Calculations on the Fd-3m germanium(110)/Pnma Sr3SiO(001) interface, fit 2 with r2SCAN+rVV10 yield a separation work of 1.72 J m⁻², a shortest interatomic distance across the interface of 2.28 Å and an interface dipole barrier of 2.48 eV. Calculations on the Fm-3m platinum(100)/I4/mmm Na4OI2(001) interface, fit 2 with r2SCAN+rVV10 yield a shortest interatomic distance across the interface of 2.76 Å and an interface dipole barrier of 2.47 eV. Calculations on Im-3m iron(111) on top of Pnma strontium zinc oxide (001) with r2SCAN+rVV10 with HSE06 band edges (remark: this method failed a lab check: a barrier's change between two metals on one substrate) yield a Φ_Bn of 1.49 eV and a Φ_Bp of 2.36 eV. Calculations on the P-3m1 hafnium disulfide (0001)/Fd-3m silicon(110) interface with r2SCAN+rVV10 yield a separation work of 0.371 J m⁻², a shortest interatomic distance across the interface of 2.27 Å and an interface dipole barrier of 0.491 eV. With r2SCAN+rVV10, we obtain for Pnma Ru4Si3(001) on P63/mmc Zr(10-10) a separation work of 4.38 J m⁻², a shortest interatomic distance across the interface of 2.65 Å and a Φ(Ru4Si3) − Φ(Zr) of 0.792 eV. Calculations on the tantalum nitride (110)/1L-phosphorene junction with r2SCAN+rVV10 (remark: the sheet didn't stay whole) yield a W_ad (unrelaxed) of 2.60 J m⁻², an interface distance d of 2.41 Å, a WF of the contact of 4.35 eV and a ΔE_vac on adding the sheet of 0.203 eV. Calculations on the P-6m2 tungsten mononitride (0001)/P-3m1 thulium oxysulfide (0001) interface with r2SCAN+rVV10 (remark: this method failed a lab check: work of separation) yield a separation work of 1.84 J m⁻². With r2SCAN+rVV10, we obtain for the Pm-3m VTc(111)/I4/mcm copper dialuminide (110) interface a separation work of 4.56 J m⁻², a shortest interatomic distance across the interface of 2.49 Å and a Φ(VTc) − Φ(CuAl2) of -0.254 eV.